Simulation summary

At the DFT (r2SCAN) level, Y3Cu2Ga7 (R-3m) shows a V/N of 17.7 Å³/atom.
At the DFT (r2SCAN) level, CaZnGa intermetallic (No. 194) shows an absorptive part of the interband relative permittivity at 0.5 eV of 33, an absorptive part of the interband relative permittivity at 0.75 eV of 46, an absorptive part of the interband relative permittivity at 1 eV of 27, an absorptive part of the interband relative permittivity at 1.25 eV of 16, an absorptive part of the interband relative permittivity at 1.5 eV of 22 and an absorptive part of the interband relative permittivity at 2 eV of 20.